Simulation summary

## low-density amorphous InGaZnO4 (5.24 g/cm³), Ga atom (bonded to 4 O; 3.77 Å from the defect) at interstitial H (charge +1; as a hydroxyl; nearest metals Zn at 2.6 Å, In at 2.6 Å, In at 2.7 Å, Zn at 2.9 Å and Zn at 3.1 Å)
LAK on r2SCAN geometries results
remark: such values missed their lab check; a learned potential made the glass
quadrupole coupling C_Q of ⁷¹Ga: 22.4 MHz